| Formula | Symmetry | Case | Theory | Remark | Result |
|---|---|---|---|---|---|
| elemental silver (Ag) | - | nearest-neighbor Mo$_{\mathrm{Ag}}$–V$_{\mathrm{Ag}}$ pair, in the most stable geometry along its diffusion pathway | DFT (r2SCAN) | - | local magnetic moment on the solute atom 3.0 μB; defect-induced magnetic moment change ΔM 4.0 μB |
| non-crystalline In–Ga–Zn oxide with [In]:[Ga]:[Zn] = 5:1:6 | - | O atom (bonded to 1 In, 1 Ga and 1 Zn; 2.82 Å from the defect) at an O vacancy holding one H (charge +1; as H on metal; the missing O was bonded to 4 Zn; nearest metals Zn at 1.9 Å, Zn at 1.9 Å, Zn at 1.9 Å, Zn at 2.2 Å and Ga at 3.4 Å) | DFT (r2SCAN) | such values missed their lab check; a learned potential made the glass | C_Q (e²qQ/h) of ¹⁷O 4.75 MHz; η$_Q$ 0.31 |
| ZnF2(110) | - | ligand transfer F* + AlCl(CH3)2 → Cl* + AlF(CH3)2, which hands Cl to a top Zn atom (originally bonded to 5 F; already with 1 Cl in place of as many F), 1.65 nm² cell | rev-vdW-DF2//r2SCAN+rVV10 | not checked against measurements; other bonds change too; the product has a lower form | reaction energy at infinite separation of both reactants and products 0.36 eV; product desorption energy 1.77 eV |
| V_S near the a-HfO$_2$/1L-MoS$_2$ interface | - | monolayer MoS$_2$ side of interface 1, 1.5 Å in, site with 3 Mo neighbours | HSE06+D3(BJ) | one site in one model | total spin magnetic moment (q = -2) 2 μB; minimum Mo–Mo distance across the vacancy (q = -2) 3.15 Å; peak single-atom spin from Hirshfeld population analysis, on Mo, in the -2 charge state 0.68 μB |
| OsSi | Pm-3m | free-standing 2.91 nm thick (110) film, 14 atomic layers, 300 K, current along [1-10] | RPBE on rescaled r2SCAN geometries | not checked against measurements | ballistic conductance per unit width at E − E$_F$ = -0.2 eV 19.6 G₀/nm; ballistic conductance per unit width at E − E$_F$ = -0.1 eV 17.7 G₀/nm; ballistic conductance per unit width at E − E$_F$ = +0.1 eV 14.8 G₀/nm; ballistic conductance per unit width at E − E$_F$ = +0.2 eV 14.8 G₀/nm |
| indium zinc oxide (amorphous, 2 In per 1 Zn) | - | In atom (neighbours O at 2.06, 2.11, 2.19 and 2.33 Å; nearest metal In at 3.26 Å; 1.96 Å from the defect) with the most spin in its sphere at an O vacancy with one H 3.3 Å away (charge 0; as H on metal; the missing O was bonded to 1 In and 2 Zn; the metals nearest to the vacant site are In at 2.0 Å, In at 2.0 Å, In at 2.6 Å, In at 2.7 Å and In at 3.8 Å) | DFT (r2SCAN) | a learned potential made the glass; it may ionize in a larger cell; this form is never the stable one in HSE06 | s-orbital spin population in the atom's PAW sphere 0.059 electrons; n$_p$↑ − n$_p$↓ within the atomic PAW sphere 0.055 electrons; local d spin magnetization in the PAW sphere 0.008 electrons |
| HfAl$_2$O$_5$ (amorphous) | - | one Ne atom, most favorable site in one cell, center to nearest glass atom 2.23 Å before insertion, shortest contact after insertion 2.37 Å for Ne–O, no thermal motion | r2SCAN+rVV10 | a learned potential made the glass | net charge on the Ne atom by Bader partitioning -0.06 e; maximum host-atom displacement 0.24 Å; glass strain energy 0.17 eV |
| hexagonal La2O3 | P-3m1 | interstitial Au, in the lowest form on its migration path | DFT (PBEsol) | a rival form or path lies close; not checked against measurements | relaxation volume (charge state +1, electron reservoir at the VBM) 29.9 Å^3; relaxation volume in charge state +1 with the Fermi level at the conduction band minimum 30.2 Å^3 |